* LaSb₂O₄I (P4/mmm): PBEsol effective mass of electrons 0.18 m0
* LuAlBr₄Cl₂ (C2): LDA effective mass of electrons 0.63 m0